Calculated properties

We ran ωB97M-V//ωB97X-D3(BJ) on the protolytic elimination of HF from NbF5 + CH3CH2OH to form Nb(CH3CH2O)F4 in the gas phase (remark: this method missed its lab check on transition metals' reaction enthalpies) and found that its ΔH of reaction at 298 K is 0.6 kJ mol⁻¹, its reaction free energy ΔG at 100 °C and 1 bar is 4.3 kJ mol⁻¹, its reaction free energy ΔG at 200 °C and 1 bar is 6.0 kJ mol⁻¹, its reaction free energy ΔG at 300 °C and 1 bar is 7.7 kJ mol⁻¹ and its reaction free energy ΔG at 400 °C and 1 bar is 9.4 kJ mol⁻¹. When a 4-layer GaS stack with AbbA BccB AbbA BaaB stacking (site order: bottom to top, uppercase = anion) is calculated with rev-vdW-DF2 (remark: not checked against measurements), the average electrostatic potential at the atoms of layer 2 relative to those of layer 1 (layers numbered from the bottom) is -8.8 mV, the average electrostatic potential at the atoms of layer 3 relative to those of layer 2 (layers numbered from the bottom) is 16.8 mV and the average electrostatic potential at the atoms of layer 4 relative to those of layer 3 (layers numbered from the bottom) is -7.0 mV. When the sublimation 1/2 Mn2(C8H20O4Sb)4(s) → MnC16H40O8Sb2(g) (molecular crystal, space group P-1, 1 formula unit per primitive cell) is calculated with PBE0-D4//rev-vdW-DF2 (remark: the same calculation in rev-vdW-DF2 missed its lab check on differences between like compounds), the electronic sublimation energy (no vibrational corrections) is 194.7 kJ mol⁻¹ and the latent heat of sublimation at 298 K, estimated by subtracting 2RT from the static energy is 189.7 kJ mol⁻¹. When an O atom (bonded to 3 In; to 3 In and 1 Zn without the defect; 2.60 Å from the defect) at an O vacancy (charge +2; the missing O was bonded to 3 In and 1 Ga; nearest metals In at 2.2 Å, In at 2.3 Å, In at 2.5 Å, Ga at 2.6 Å and Ga at 3.1 Å) in amorphous 2:1:3 indium-gallium-zinc oxide is calculated with LAK on r²SCAN geometries (remark: such values missed their lab check; a learned potential made the glass), the NQCC C_Q for ¹⁷O is 4.31 MHz. We ran rev-vdW-DF2 on a parallel bilayer of CdI2-type ZnBr2 on SnS2 midway between AbC AbC and AbC BcA stacking (stacking written from the bottom layer up, anion sites capitalized, lattice mismatch fully accommodated by strain) (remark: not checked against measurements; sensitive to the choice of valence shells) and found that its E_rel (reference: AbC AbC stacking) is 16.10 meV per unit cell and its interlayer separation measured between the facing planes of atoms is 3.257 Å. When Mg on C's site next to O on C's site in C (Fd-3m) (charge 0, spin 1, about Cs symmetry, nucleus: C with 3 C at 1.48 to 1.51 Å and 1 Mg at 1.83 Å, 3.23 Å from the atom with the most spin, mean of 2 alike) is calculated with r²SCAN on HSE06 geometries (remark: the ground state is unsure; in a test radical the isotropic part was over 25% off the all-electron value), the ¹³C isotropic hyperfine parameter a_iso is 11.3 MHz and the ¹³C anisotropic hyperfine parameter b (A∥ = a + 2b) is 7.82 MHz. When a surface O atom (bonded to Hf, and to Ti of the adsorbate; accepting an H bond from O; level with the adsorbate-free surface's top heavy atom) beside the adsorbed product of the step O-Ti(OiPr)3* + H2O → O-Ti(OH)(OiPr)2* + iPrOH (earlier: Ti(OiPr)4 binds at O-H and loses OiPr as iPrOH) on hydroxylated (-111) surface of monoclinic HfO2 with 2.3 terminal and 2.3 bridging OH groups per nm² (adsorbed at an areal density of 0.76/nm²) is calculated with r²SCAN+rVV10 (remark: the product may have lower forms), the r(O-Hf) is 2.08 Å, the interatomic distance of the O-Ti bond (substrate to adsorbate) is 1.77 Å and the accepted H-bond length (H···acceptor, O donor) is 1.99 Å. When decomposition of adsorbed SiH(CH3)3 to adsorbed SiH(CH3)2 and adsorbed CH3 on Ru(0001) with 9.8 preadsorbed O atoms per nm² (1.02 nm² surface supercell) is calculated with rev-vdW-DF2 (remark: this method missed its lab check on clean surfaces' barriers; the barrier may be too high, as the path starts above the reactants' lowest state; the layer rearranges into a higher form than its reference, and a lower one may exist; DFT didn't follow the whole path), the forward activation barrier from the adsorbed reactant is 1.55 eV. When the protolytic elimination of HF from W(OH)3F3 + H2O to form W(OH)4F2 in the gas phase is calculated with PBE0-D3(BJ)//ωB97X-D3(BJ) (remark: the same calculation in ωB97M-V missed its lab check on activation energies), the enthalpic barrier at 298 K from infinitely separated reactants along the singlet reaction path is 56.0 kJ mol⁻¹. We ran HSE06 on r²SCAN geometries on a Ga atom (bonded to 4 O at 1.82 to 1.88 Å) in amorphous 1:1:2 indium-gallium-zinc oxide (quenched, defect-free, sample ID 7) (remark: such values missed their lab check; a learned potential made the glass) and found that its ⁷¹Ga quadrupole coupling C_Q (eQV_zz/h) is 18.8 MHz. When Au_Ga in zincblende GaP (charge -1, spin 1/2, about Cs symmetry, nucleus: P with 4 Ga at 2.36 to 2.38 Å, 3.85 Å from the atom with the most spin, mean of 2 alike) is calculated with PBEsol on HSE06 geometries, the Voronoi spin population of the atom is 0.034 electrons. When the band of the rock of CH3 bonded to C (mixed with the Hf-N stretch of N bonded to two C and Hf; symmetric N-C stretch of CH2 bonded to C and N; the 5th highest in wavenumber of 7 such; one mode per cell) at the reacting site after the step O-H* + Hf(NEt2)4 → O-Hf(NEt2)3* + HNEt2 on α-cristobalite SiO2(101) surface with 4.9 single silanol groups per nm² (1.6 nm² supercell) is calculated with r²SCAN+rVV10 (remark: the product may have lower forms), the band composition (share of the assigned motion) is 29 %. When an O atom (bonded to 2 Ga and 1 Zn; 3.44 Å from the defect) at an O vacancy holding one H (charge -1; as H on metal; the missing O was bonded to 3 Ga and 1 Zn; nearest metals Ga at 1.6 Å, Ga at 1.7 Å, Ga at 2.3 Å, Zn at 2.6 Å and Ga at 3.4 Å) in amorphous gallium zinc oxide with an atomic Ga:Zn ratio of 5:1 is calculated with r²SCAN (remark: such values missed their lab check; a learned potential made the glass; metals trap two of the electrons), the NQCC C_Q for ¹⁷O is 5.73 MHz and the quadrupolar asymmetry is 0.59. We ran binary-encounter-Bethe (BEB) theory on G0W0 levels//ωB97X-D3(BJ) on gaseous Y(NMe2)3 (name: tris(dimethylamido)yttrium) (remark: not checked against measurements) and found that its maximum total EI cross section is 32.3 Å² and its electron energy at the ionization cross section maximum is 72 eV. When an In atom (bonded to 5 O; 3.56 Å from the defect) at an O vacancy (charge +2; the missing O was bonded to 4 In; nearest metals In at 2.3 Å, In at 2.4 Å, In at 2.6 Å, In at 2.7 Å and Ga at 3.3 Å) in amorphous 3:2:1 indium-gallium-zinc oxide is calculated with r²SCAN (remark: such values missed their lab check, which had only other elements; a learned potential made the glass; the structure isn't a minimum in HSE06), the QCC C_Q for In-115 is -196 MHz and the quadrupolar asymmetry is 0.47. We ran r²SCAN on HSE06 geometries on the N_O-Zn_Ga complex in beta-Ga2O3 (charge +2, spin 1, on the Ga site with 4 O at a mean 1.84 Å and the O site with 3 Ga at a mean 1.91 Å, about C1 symmetry, nucleus: Ga with 5 O at 1.89 to 2.05 Å, 3.05 Å from the atom with the most spin) (remark: the ground state is unsure; the isotropic part lacks core polarization; in a test radical the isotropic part was over 25% off the all-electron value) and found that its isotropic hyperfine parameter a(⁶⁹Ga) is 9.84 MHz and its dipolar hyperfine coupling T(⁶⁹Ga) (A∥ = A_iso + 2T) is 1.94 MHz. When WSSe bilayer on the AbA BcB-to-AbA CaC sliding path, upper layer Se-W-S and lower layer S-W-Se (bottom to top) (compressive normal stress of 2 GPa across the layers, letters run bottom to top, capital letters denote anions) is calculated with rev-vdW-DF2 (remark: not checked against measurements; sensitive to the choice of valence shells), the shear domain wall energy γDW from the Frenkel-Kontorova model is 1.248 eV/nm, the tensile domain-wall energy per unit length in the FK model is 1.964 eV/nm and the FK-model width of a tensile domain boundary is 5.07 nm. We ran r²SCAN on an O atom (bonded to 3 Ga; 3.09 Å from the defect) at interstitial H (charge +1; as a hydroxyl; nearest metals Ga at 2.3 Å, Ga at 2.7 Å, In at 2.7 Å, Ga at 2.8 Å and Ga at 2.9 Å) in amorphous indium gallium oxide with an atomic In:Ga ratio of 1:2 (remark: not checked against measurements; a learned potential made the glass; includes a lasting rearrangement of the glass; without the cell's charged background, about 0.2 eV higher per unit of positive charge; with the core hole its sign may differ) and found that its initial-state O 1s binding energy relative to the average for oxygen in the defect-free film is 0.08 eV and its defect-induced initial-state shift in the O 1s binding energy of the same atom is -0.29 eV. We ran RPBE on rescaled rev-vdW-DF2 geometries on substitutional Ti on the Ta site 3.3 Å below the N-terminated ε-TaN(10-11) surface (remark: the same calculation in rev-vdW-DF2 missed its lab check on pure metals) and found that its substitutional formation energy E_form (Ti supplied by solid titanium, Ta removed to solid tantalum) is -0.70 eV. We ran r²SCAN on interstitial Ru in amorphous As2Se3 (charge state -1, EF at midgap, averaged over the lowest-energy site of each cell) (remark: not checked against measurements; a learned potential made the glass; the guest binds to a flaw of the glass in some cells) and found that its solution energy referenced to bulk Ru is -0.29 eV and its solution energy relative to a free Ru atom is -6.56 eV. When CHC* → CH* + C* on the Si/Ti-terminated C54-TiSi2(131) surface (a < b < c) is calculated with r²SCAN+rVV10//rev-vdW-DF2 (remark: the same calculation in rev-vdW-DF2 missed its lab check), the forward activation barrier from the adsorbed reactant is 1.41 eV. When a Si atom (bonded to 4 O) of intact adsorbed Si(OEt)4 on amorphous Al2O3 with 7.2 OH per nm² (coverage 0.45 per nm²) is calculated with HSE06 ΔSCF on r²SCAN+rVV10 geometries (remark: its lab check passed, but had no case like this; one small patch, and a learned potential made the glass; the surface is metastable, as it has a lower form), the binding energy Eb of the silicon 2p3/2 level with respect to the vacuum level of the surface without adsorbates (calibrated to one measured line) is 108.36 eV. We ran rev-vdW-DF2 on substitutional W at the Nb site 3.3 Å below the Si-terminated NbSi2(10-12) surface and found that its shortest W–Nb distance is 3.22 Å. When the gas-phase reaction Ir(Me-amd)(CO) + CH3CH2I → Ir(Me-amd)(C2H5)I(CO) (Me-amd: N,N'-dimethylacetamidinate) is calculated with r²SCAN-D4//ωB97X-D3(BJ) (remark: the same calculation in ωB97M-V missed its lab check on activation energies; backside and radical paths weren't searched), the enthalpic barrier at 298 K from infinitely separated reactants along the singlet reaction path is -72.2 kJ mol⁻¹. When an O atom (neighbours Ga at 1.86 Å (which has 5 O), Ga at 1.88 Å (4 O), Zn at 2.03 Å (5 O); 3.64 Å from the defect) at interstitial H (charge -1; as H on metal; nearest metals Zn at 1.6 Å, Zn at 1.8 Å, Ga at 3.1 Å, Ga at 3.2 Å and Zn at 3.3 Å) in amorphous gallium zinc oxide with an atomic Ga:Zn ratio of 1:1 is calculated with HSE06 on r²SCAN geometries (remark: such values missed their lab check; a learned potential made the glass; usually not the lowest form at this charge), the NQCC C_Q for ¹⁷O is 5.04 MHz and the quadrupolar asymmetry is 0.54. We ran PBEsol on rescaled r²SCAN geometries on (100) cleavage with V replacing Ti atoms at the fracture plane in titanium nitride TiN (Fm-3m) (V coverage 2.79 nm⁻², i.e. 1 per 4 surface primitive cells, neutral supercell, 2.12 Å interplanar spacing at the cut, both fracture faces terminated by Ti and N) (remark: not checked against measurements; may be of another magnetic state) and found that its change in relaxed cleavage energy per vanadium atom (energy of segregation from the crystal to the cleaved surface, negative means embrittlement) is 0.15 eV, its relative change in relaxed work of separation with respect to the pure crystal is 2.3 % and its relaxed cleavage energy (sum over both faces) is 3.05 J/m². We ran a mean-field microkinetic model on r²SCAN+rVV10//rev-vdW-DF2 (worse than guessing on published processes) on thermal ALD of ZrSi2 on Si-terminated ZrSi2(021) (axes c < a < b) from ZrI4, then SiH4 (doses: 10 Pa for 2 s then 100 Pa for 10 s, with 5 s purges) (remark: this model missed its lab check; some by-products' volatility is assumed; no growth of ZrSi2; that may be false, as this functional puts deposition too far uphill; not yet steady) and found that its net GPC (Si, 100 °C) is 0.030 atoms/nm² and its net GPC (Zr, 100 °C) is 0.00 atoms/nm². We ran r²SCAN+rVV10 on a Cl atom (bonded to 4 Cu of the surface) of reacted SiHCl3 (split into Cl2HSi (on Cu) and Cl (on Cu)) on clean Cu(100) (adsorbed at an areal density of 0.99/nm²) (remark: other products may be lower) and found that its shortest Cl–Cu bond length to the surface is 2.40 Å, its distance from Cl to the farthest surface Cu atom bonded to it is 2.52 Å and its height above the topmost non-hydrogen atom of the adsorbate-free surface is 1.7 Å. We ran HSE on interstitial carbon near the interfaces of SiO2 with the two polar faces of 4H-SiC (model 3) (Si-face (0001) 4H-SiC/a-SiO2 interface 1, 1.3 Å on the SiO2 side, bonded to 1 O + 1 Si in the +2 state and to 1 O + 2 Si in the -2 state) (remark: one site in one model; this method missed its lab check) and found that its isotropic C-13 HFC of the atom with the most spin, q = -1 is 62.8 MHz. We ran r²SCAN+rVV10 with HSE06 band edges on B_i in Bi3SbTe6 (R-3m) (chemically ordered alloy) (remark: a lower state may be missing; spin-orbit coupling matters here, and is left out; this method missed its lab check) and found that its trap level Et − Ev (+3/+1) is 0.34 eV and its trap depth Ec − Et (+3/+1) is 0.35 eV. When an ordered monolayer of the phosphonic acid C7H9O3P (R-PO(OH)2 → RPO3H* + ½ H2, R = benzyl) on clean Mo(110) (areal density 3.58 nm⁻², 1-molecule supercell) is calculated with r²SCAN+rVV10 on rev-vdW-DF2 geometries (remark: this kind of calculation missed its lab check; such changes were mostly too negative), the ΔΦ is -2.28 eV. We ran HSE on the Al_Zn-H_i complex in zincblende ZnS (F-43m) (ground-state structure at each charge state q) (remark: not checked against measurements) and found that its relaxation volume of the defect with charge 0 is 0.7 Å^3, its strain derivative of the formation energy in charge state 0 under tensile biaxial strain in the (001) plane is -3 meV/%, its rate of change of the formation energy with uniaxial-stress tensile strain along [110], q = 0, lowest value over orientations is -13 meV/% and its strain sensitivity of the defect formation energy under [110] uniaxial tensile stress, signed maximum over orientations (q = 0) is 10 meV/%.